Relaxed structures from a DFT study of P on As's site at the Ga core of the 30° Shockley partial in GaAs (F-43m)

They can include metastable forms and reference structures, such as a clean host or a free molecule. Learned potentials proposed many of the starting structures, and made any amorphous part.

The defect in the dipole's cell (As287Ga288P), relaxed in r2SCAN:
576
Lattice="21.4436 -19.6645 0.9696 20.3312 19.6645 -0.8532 0 0 16.0337" pbc="T T T"
As 12.495 9.411 -0.36
Ga 28.724 10.221 -0.287
As 17.196 6.135 -0.183
As 24.152 6.121 -0.153
Ga 19.517 6.942 -0.151
Ga 26.458 6.935 -0.207
As 19.489 9.395 -0.163
As 26.427 9.386 -0.21
Ga 14.83 10.22 -0.232
Ga 21.806 10.207 -0.158
As 14.856 12.681 -0.204
Ga 17.261 3.683 -0.118
Ga 24.218 3.669 -0.1
As 21.806 12.661 -0.121
Ga 17.189 13.489 -0.13
Ga 24.116 13.477 -0.15
As 24.138 15.931 -0.074
Ga 22.027 0.399 0.044
As 17.253 15.944 -0.044
Ga 19.584 16.777 -0.018
As 12.97 -0.456 0.142
Ga 15.215 0.415 0.053
Ga 26.861 -2.857 0.236
Ga 12.988 -2.918 0.288
As 29.301 -6.926 0.401
As 31.658 -3.562 0.397
Ga 10.731 -6.307 0.47
Ga 31.632 -6.05 0.496
As 10.758 -3.897 0.477
As 8.393 -7.009 0.596
Ga 6.101 -2.901 0.721
Ga 34.008 -2.739 0.881
As 6.14 -0.426 0.86
Ga 3.901 0.443 0.968
As 41.225 -0.424 1.1
Ga 38.936 0.409 1.159
As 4.219 2.886 1.205
P 34.185 -0.366 1.302
Ga 6.581 3.689 1.268
As 6.637 6.147 1.37
Ga 34.488 3.753 1.503
As 34.526 6.192 1.536
Ga 8.982 6.934 1.557
Ga 11.329 10.259 1.617
As 11.427 2.811 1.683
As 32.199 2.977 1.665
As 13.689 6.133 1.721
Ga 29.91 6.992 1.67
As 29.892 9.432 1.693
As 9.583 -0.622 1.765
Ga 13.743 3.677 1.798
Ga 27.68 3.677 1.846
As 27.622 6.133 1.788
Ga 16.018 6.949 1.806
As 16.001 9.405 1.785
As 22.962 9.388 1.842
Ga 18.327 10.214 1.839
Ga 25.272 10.2 1.803
As 25.264 12.652 1.835
As 30.071 -0.404 1.946
As 18.433 2.858 1.91
As 25.382 2.855 1.908
Ga 20.746 3.671 1.919
As 20.68 6.123 1.861
Ga 22.993 6.935 1.852
As 18.341 12.67 1.876
Ga 20.661 13.487 1.894
As 23.221 -0.42 2.047
Ga 25.522 0.402 2.007
As 20.711 15.943 1.979
Ga 23.026 16.774 1.959
As 16.278 -0.415 2.114
Ga 11.766 0.397 2.075
Ga 18.576 0.409 2.069
As 18.731 -16.792 2.209
Ga 21.041 -15.958 2.176
As 21.044 -3.685 2.19
Ga 16.409 -2.868 2.217
Ga 23.356 -2.871 2.191
As 21.106 -13.503 2.252
Ga 16.498 -12.67 2.312
Ga 23.425 -12.683 2.262
As 16.502 -10.22 2.335
As 23.45 -10.227 2.289
Ga 18.811 -9.406 2.291
Ga 25.774 -9.412 2.333
As 18.79 -6.953 2.274
As 25.769 -6.956 2.306
Ga 21.101 -6.138 2.257
As 14.117 -3.705 2.307
As 28.053 -3.677 2.283
Ga 30.373 -2.818 2.319
Ga 32.23 0.624 2.34
Ga 14.156 -6.159 2.352
Ga 28.095 -6.132 2.377
Ga 9.557 -3.011 2.409
As 30.45 -10.254 2.484
Ga 11.877 -9.443 2.466
As 11.862 -7 2.496
As 32.794 -6.928 2.536
Ga 7.235 -6.202 2.615
As 7.252 -3.757 2.67
Ga 7.494 0.415 2.747
Ga 35.133 -6.138 2.753
As 35.191 -3.677 2.844
Ga 37.55 -2.888 2.939
As 2.832 -0.425 2.977
Ga 0.547 0.421 3.038
As 37.783 -0.435 3.141
Ga 35.49 0.348 3.208
As 7.795 2.829 3.26
As 35.612 2.843 3.45
Ga 10.169 3.589 3.609
As 10.164 6.075 3.594
Ga 33.379 6.987 3.561
As 12.494 9.41 3.649
Ga 31.088 3.833 3.678
As 31.053 6.25 3.674
Ga 12.493 6.935 3.699
Ga 28.738 10.221 3.718
As 14.926 2.855 3.845
As 28.842 2.86 3.836
As 17.19 6.127 3.826
Ga 26.465 6.946 3.798
As 19.49 9.394 3.845
As 26.433 9.398 3.797
Ga 14.826 10.227 3.776
As 14.845 12.691 3.804
As 21.918 2.853 3.933
Ga 17.253 3.673 3.894
Ga 24.22 3.67 3.906
As 24.16 6.124 3.853
Ga 19.512 6.939 3.858
Ga 21.808 10.21 3.851
As 21.817 12.667 3.886
Ga 17.179 13.49 3.883
Ga 24.131 13.486 3.858
As 24.182 15.946 3.931
Ga 22.062 0.403 4.041
Ga 28.928 0.381 3.968
As 17.235 15.945 3.977
Ga 19.562 16.776 3.997
As 19.767 -0.417 4.063
As 26.639 -0.421 4.051
Ga 15.057 0.411 4.087
As 22.183 -16.783 4.174
Ga 17.573 -15.971 4.229
Ga 24.512 -15.952 4.186
As 17.578 -3.69 4.218
As 24.532 -3.691 4.219
Ga 19.879 -2.869 4.185
As 12.732 -0.435 4.198
As 17.637 -13.51 4.298
As 24.583 -13.497 4.269
Ga 19.947 -12.686 4.264
Ga 26.915 -12.683 4.333
As 19.964 -10.228 4.292
Ga 22.281 -9.411 4.29
As 15.328 -6.965 4.341
As 22.266 -6.956 4.271
Ga 17.631 -6.142 4.28
Ga 24.587 -6.144 4.295
Ga 12.941 -2.885 4.3
Ga 26.851 -2.865 4.252
As 13.05 -10.242 4.438
As 26.95 -10.222 4.351
Ga 15.349 -9.414 4.351
As 29.299 -6.932 4.409
As 31.661 -3.583 4.399
Ga 29.285 -9.404 4.46
Ga 10.672 -6.144 4.488
Ga 31.629 -6.064 4.502
As 10.638 -3.663 4.501
As 8.385 -6.995 4.604
Ga 6.17 -2.902 4.723
As 6.415 -0.438 4.819
Ga 32.268 0.638 4.836
Ga 34.042 -2.846 4.86
Ga 4.088 0.417 4.94
As 41.146 -0.423 5.128
Ga 38.856 0.416 5.201
As 4.248 2.874 5.204
As 34.39 -0.435 5.266
Ga 6.596 3.678 5.262
As 6.646 6.14 5.366
Ga 34.51 3.742 5.477
As 34.535 6.185 5.541
As 32.229 2.962 5.627
Ga 8.986 6.932 5.559
Ga 11.328 10.259 5.626
As 11.384 2.787 5.715
As 13.677 6.116 5.735
Ga 29.906 6.997 5.704
As 29.891 9.436 5.712
Ga 13.723 3.653 5.815
Ga 27.672 3.681 5.824
As 27.618 6.136 5.796
Ga 16.009 6.94 5.813
As 15.996 9.399 5.79
Ga 18.325 10.209 5.846
Ga 25.27 10.196 5.813
As 30.253 -0.351 5.94
As 18.438 2.858 5.916
As 25.376 2.854 5.916
Ga 20.75 3.671 5.926
As 20.682 6.123 5.868
Ga 22.994 6.934 5.857
As 22.961 9.386 5.85
As 25.258 12.646 5.85
As 18.342 12.665 5.88
Ga 20.662 13.487 5.898
Ga 18.594 0.409 6.041
Ga 25.489 0.401 6.042
As 20.717 15.943 5.976
Ga 23.032 16.781 5.953
As 16.303 -0.42 6.06
As 23.197 -0.423 6.072
As 18.713 -16.787 6.221
Ga 21.029 -15.956 6.188
As 21.04 -3.687 6.205
Ga 16.411 -2.873 6.21
Ga 23.352 -2.873 6.203
As 21.1 -13.5 6.262
Ga 16.503 -12.67 6.318
Ga 23.42 -12.676 6.272
As 16.504 -10.22 6.348
As 23.45 -10.221 6.298
Ga 18.811 -9.406 6.302
Ga 25.776 -9.406 6.343
As 18.788 -6.953 6.288
As 25.776 -6.947 6.314
Ga 14.161 -6.163 6.346
Ga 21.099 -6.139 6.269
As 14.119 -3.71 6.285
As 28.077 -3.658 6.288
Ga 30.403 -2.784 6.317
Ga 11.625 0.385 6.272
Ga 11.877 -9.447 6.441
As 11.866 -7.005 6.437
Ga 28.105 -6.12 6.384
As 30.451 -10.257 6.49
As 32.79 -6.931 6.547
Ga 7.228 -6.215 6.634
Ga 9.523 -3.009 6.626
As 7.225 -3.775 6.716
Ga 35.13 -6.145 6.78
As 35.175 -3.688 6.885
As 2.867 -0.416 6.915
Ga 7.349 0.435 6.949
Ga 37.526 -2.878 6.962
Ga 0.576 0.421 6.993
As 37.708 -0.419 7.206
As 9.515 -0.615 7.256
Ga 35.414 0.442 7.334
As 7.757 2.855 7.289
As 35.599 2.899 7.478
Ga 10.147 3.606 7.632
As 10.154 6.085 7.606
Ga 33.373 6.988 7.565
Ga 31.088 3.72 7.667
As 31.072 6.174 7.673
Ga 12.488 6.937 7.709
As 12.494 9.41 7.658
Ga 28.725 10.22 7.728
As 28.814 2.883 7.835
As 17.195 6.136 7.834
Ga 26.458 6.934 7.809
As 26.427 9.386 7.806
Ga 14.829 10.218 7.786
As 14.855 12.678 7.815
Ga 29.006 0.439 7.905
As 14.948 2.854 7.852
As 21.914 2.851 7.943
Ga 17.261 3.684 7.898
Ga 24.219 3.668 7.916
As 24.152 6.121 7.863
Ga 19.517 6.942 7.866
As 19.488 9.396 7.854
Ga 21.805 10.207 7.859
As 21.805 12.662 7.896
Ga 17.187 13.489 7.887
Ga 24.115 13.477 7.867
As 24.137 15.932 7.943
As 26.704 -0.41 8.029
As 17.251 15.944 7.975
Ga 19.581 16.778 8
As 19.725 -0.416 8.081
Ga 15.215 0.415 8.07
Ga 22.028 0.398 8.059
As 22.19 -16.783 8.173
Ga 17.577 -15.96 8.248
Ga 24.519 -15.955 8.183
As 17.561 -3.686 8.228
As 24.542 -3.684 8.225
Ga 19.866 -2.867 8.194
As 12.969 -0.456 8.159
As 17.638 -13.502 8.31
As 24.586 -13.499 8.269
Ga 19.948 -12.682 8.276
Ga 26.921 -12.694 8.334
As 19.969 -10.226 8.301
Ga 22.284 -9.408 8.3
As 22.272 -6.954 8.279
Ga 17.619 -6.14 8.29
Ga 24.592 -6.139 8.302
Ga 12.988 -2.918 8.305
Ga 26.862 -2.858 8.252
As 13.029 -10.225 8.445
As 26.951 -10.23 8.358
Ga 15.338 -9.413 8.36
As 15.313 -6.961 8.352
As 29.294 -6.935 8.419
As 31.644 -3.584 8.412
Ga 29.283 -9.409 8.467
Ga 10.731 -6.307 8.487
Ga 31.623 -6.065 8.513
As 10.758 -3.897 8.494
As 8.393 -7.01 8.612
Ga 6.1 -2.901 8.738
Ga 33.999 -2.807 8.884
As 6.138 -0.426 8.878
Ga 3.898 0.443 8.985
As 41.222 -0.423 9.12
Ga 38.932 0.412 9.182
As 4.218 2.885 9.222
As 34.167 -0.366 9.302
Ga 6.579 3.688 9.285
As 6.636 6.146 9.387
Ga 34.488 3.744 9.521
As 34.527 6.186 9.552
Ga 8.981 6.932 9.574
Ga 11.328 10.257 9.635
As 11.427 2.811 9.7
As 32.19 2.991 9.687
As 13.689 6.133 9.739
Ga 29.91 6.991 9.684
As 29.893 9.431 9.709
As 9.582 -0.622 9.782
Ga 13.743 3.677 9.815
As 27.623 6.132 9.804
Ga 16.017 6.949 9.824
As 16 9.406 9.805
Ga 25.272 10.2 9.82
As 18.433 2.858 9.926
As 25.382 2.854 9.924
Ga 20.746 3.671 9.935
Ga 27.68 3.676 9.862
As 20.68 6.123 9.878
Ga 22.993 6.935 9.868
As 22.962 9.388 9.859
Ga 18.326 10.215 9.856
As 18.339 12.67 9.894
As 25.264 12.652 9.852
Ga 20.659 13.488 9.912
As 30.044 -0.408 9.967
Ga 25.521 0.402 10.021
As 20.709 15.944 9.997
Ga 23.025 16.775 9.977
As 16.278 -0.415 10.13
As 23.22 -0.42 10.062
Ga 11.765 0.397 10.092
Ga 18.577 0.409 10.085
As 18.728 -16.789 10.227
Ga 21.039 -15.958 10.194
As 21.044 -3.685 10.207
Ga 16.41 -2.868 10.233
Ga 23.356 -2.871 10.208
As 21.105 -13.503 10.269
Ga 16.498 -12.671 10.329
Ga 23.425 -12.684 10.279
As 23.449 -10.227 10.307
Ga 18.811 -9.406 10.308
Ga 25.774 -9.413 10.35
As 18.789 -6.953 10.291
As 25.767 -6.957 10.323
Ga 21.101 -6.138 10.274
As 14.117 -3.705 10.324
As 28.052 -3.678 10.301
Ga 30.373 -2.82 10.338
As 16.502 -10.221 10.352
Ga 14.156 -6.16 10.369
Ga 28.093 -6.134 10.395
Ga 9.557 -3.011 10.425
Ga 32.172 0.652 10.393
As 30.449 -10.256 10.501
Ga 11.878 -9.445 10.483
As 11.863 -7.001 10.512
As 32.793 -6.931 10.554
Ga 7.235 -6.203 10.631
As 7.251 -3.758 10.687
Ga 35.135 -6.146 10.778
Ga 7.493 0.415 10.764
As 35.188 -3.689 10.868
Ga 37.545 -2.89 10.959
As 2.829 -0.424 10.996
Ga 0.543 0.42 11.059
As 37.787 -0.437 11.169
Ga 35.505 0.367 11.278
As 7.795 2.829 11.277
As 35.615 2.855 11.479
Ga 10.169 3.589 11.626
As 10.164 6.075 11.612
Ga 33.38 6.984 11.578
Ga 31.083 3.846 11.7
As 31.05 6.26 11.694
Ga 12.492 6.935 11.717
As 12.494 9.41 11.668
Ga 28.738 10.22 11.734
As 17.19 6.127 11.843
Ga 26.466 6.946 11.815
As 26.433 9.397 11.813
Ga 14.826 10.228 11.797
As 14.844 12.692 11.831
As 14.927 2.855 11.862
As 21.918 2.853 11.949
As 28.84 2.861 11.854
Ga 17.254 3.673 11.911
Ga 24.221 3.669 11.923
As 24.16 6.123 11.869
Ga 19.513 6.939 11.875
As 19.49 9.394 11.861
Ga 21.808 10.209 11.867
As 21.818 12.666 11.902
Ga 17.178 13.491 11.902
Ga 24.131 13.486 11.874
As 24.182 15.946 11.948
Ga 28.911 0.381 11.99
As 17.233 15.946 11.996
Ga 19.561 16.776 12.015
As 19.768 -0.417 12.08
As 26.627 -0.422 12.071
Ga 15.057 0.411 12.104
Ga 22.063 0.402 12.058
As 22.181 -16.783 12.192
Ga 24.51 -15.952 12.203
As 17.578 -3.69 12.234
As 24.532 -3.692 12.237
Ga 19.879 -2.869 12.202
As 12.733 -0.435 12.215
Ga 17.576 -15.965 12.25
As 17.638 -13.506 12.316
As 24.583 -13.497 12.287
Ga 19.948 -12.684 12.282
Ga 26.915 -12.683 12.35
As 19.965 -10.227 12.309
Ga 22.281 -9.41 12.307
As 22.266 -6.956 12.288
Ga 17.631 -6.142 12.297
Ga 24.586 -6.144 12.312
Ga 12.941 -2.885 12.317
Ga 26.85 -2.866 12.27
As 26.95 -10.222 12.368
Ga 15.349 -9.414 12.368
As 15.328 -6.965 12.358
As 29.298 -6.931 12.426
As 31.659 -3.581 12.418
As 13.051 -10.244 12.455
Ga 29.284 -9.404 12.477
Ga 10.672 -6.144 12.504
Ga 31.629 -6.063 12.518
As 10.638 -3.664 12.517
As 8.385 -6.996 12.62
Ga 6.17 -2.903 12.739
As 6.416 -0.438 12.835
Ga 34.038 -2.839 12.88
Ga 32.253 0.649 12.876
Ga 4.089 0.417 12.956
As 41.143 -0.423 13.152
Ga 38.851 0.415 13.23
As 4.248 2.874 13.22
As 34.372 -0.428 13.316
Ga 6.596 3.679 13.278
As 6.647 6.141 13.383
Ga 34.51 3.744 13.507
As 32.225 2.974 13.649
As 34.535 6.187 13.563
Ga 8.987 6.934 13.576
Ga 11.329 10.263 13.644
As 11.385 2.787 13.731
Ga 29.904 7.001 13.725
As 29.89 9.439 13.73
Ga 13.723 3.652 13.832
Ga 27.671 3.681 13.842
As 13.677 6.116 13.752
As 27.617 6.137 13.814
Ga 16.009 6.938 13.831
As 15.998 9.398 13.809
Ga 25.27 10.196 13.83
As 18.439 2.858 13.932
As 25.375 2.855 13.934
Ga 20.75 3.671 13.943
As 20.682 6.123 13.885
Ga 22.995 6.934 13.873
As 22.961 9.386 13.867
Ga 18.326 10.209 13.863
As 25.258 12.646 13.866
As 18.344 12.665 13.897
Ga 20.664 13.486 13.914
As 30.239 -0.349 13.959
As 20.718 15.942 13.993
Ga 23.034 16.78 13.969
As 16.303 -0.421 14.077
As 23.194 -0.423 14.091
Ga 18.595 0.408 14.057
Ga 25.485 0.401 14.063
As 18.712 -16.787 14.242
Ga 21.029 -15.956 14.207
As 21.04 -3.687 14.222
Ga 16.411 -2.873 14.227
Ga 23.351 -2.873 14.221
As 21.1 -13.5 14.279
Ga 16.503 -12.669 14.337
Ga 23.42 -12.676 14.289
As 23.45 -10.22 14.315
Ga 18.811 -9.405 14.32
As 18.787 -6.953 14.305
As 25.777 -6.946 14.332
Ga 21.099 -6.14 14.287
As 14.119 -3.71 14.302
As 28.077 -3.657 14.306
Ga 30.403 -2.779 14.338
Ga 11.625 0.385 14.289
As 16.504 -10.219 14.365
Ga 25.777 -9.405 14.361
Ga 14.162 -6.163 14.363
Ga 28.106 -6.118 14.402
As 30.452 -10.254 14.507
Ga 11.877 -9.446 14.457
As 11.866 -7.004 14.453
As 32.791 -6.925 14.565
Ga 9.524 -3.009 14.642
Ga 7.229 -6.215 14.65
As 7.226 -3.775 14.733
Ga 35.127 -6.131 14.803
As 35.17 -3.668 14.914
As 2.871 -0.417 14.932
Ga 37.525 -2.875 14.979
Ga 0.581 0.421 15.01
Ga 7.35 0.435 14.965
As 37.686 -0.416 15.232
As 9.516 -0.615 15.273
As 7.758 2.855 15.306
Ga 35.372 0.42 15.414
As 35.591 2.885 15.506
Ga 10.148 3.607 15.648
As 10.155 6.086 15.623
Ga 33.372 6.993 15.583
Ga 31.088 3.723 15.689
As 31.071 6.176 15.693
Ga 12.489 6.937 15.725
Ga 29.005 0.439 15.929
As 14.948 2.854 15.869
As 28.814 2.883 15.854
As 26.703 -0.41 16.05
As 21.913 2.851 15.961
As 19.724 -0.416 16.098
As 22.192 -16.783 16.19
Ga 24.521 -15.953 16.2
As 17.561 -3.685 16.245
As 24.541 -3.684 16.242
Ga 19.866 -2.867 16.211
Ga 17.571 -15.967 16.268
As 17.635 -13.507 16.328
As 24.588 -13.498 16.286
Ga 19.946 -12.685 16.293
As 19.968 -10.228 16.318
Ga 22.283 -9.409 16.317
As 22.272 -6.954 16.296
Ga 17.619 -6.139 16.307
Ga 24.592 -6.139 16.319
Ga 26.922 -12.691 16.351
As 26.954 -10.226 16.375
Ga 15.337 -9.412 16.378
As 15.313 -6.96 16.369
As 13.028 -10.222 16.463
Ga 29.287 -9.402 16.484
